DFT results

| compound | case | functional | remark | result |
|---|---|---|---|---|
| gaseous Co(CO)(NO)(thf) | name: carbonyl(nitrosyl)(tetrahydrofuran)cobalt | ωB97M-V without VV10//ωB97X-D3(BJ) | not checked against measurements; spin-contaminated | mean electronic polarisability at zero frequency 16.7 Å^3 |
| freestanding rutile-type GeO2 (P42/mnm) nanosheet with (100) faces and a thickness of 6 cation layers | cell: 2×2, cell area: 51 Å², H2O uptake: 5 per face per cell | r2SCAN+rVV10 | not checked against measurements; some molecules are loosely bound and turn easily; sensitive to the arrangement of H; the k-mesh can miss a band edge | mean ionization potential (IP) of the top and bottom surfaces 6.65 eV; depth of the conduction band minimum below the vacuum level, averaged over both faces 3.71 eV; calculated band gap Eg (counting any surface states) 2.9 eV |
| second transition state in the aqueous oxidation of the Si-H bond of Si-H at a corner of a ten-atom cage cut from silicon and capped with H, as on a (111) face (a cluster model of silicon) by H2O2 with NH3 | 3 further explicit waters, etchant at 1 mol/L, its parts already together, multistep oxidation; at this point: H-O forms, Si-H breaks, O-O breaks and H transfer | B3LYP-D4/C-PCM | - | interatomic distance r(Si-H) for the bond to the departing group 1.588 Å; imaginary frequency (absolute value) 658 1/cm |
| CoCl on the Al/Co-terminated (110) surface of CoAl at an initial CH3CH(CH2)CH3 coverage of 3.3 nm⁻² | A = 0.91 nm² | rev-vdW-DF2 | this method missed its lab check on clean surfaces; the program warned about an electronic state | shift in adsorption energy vs. the clean surface (positive if weaker) -0.34 eV |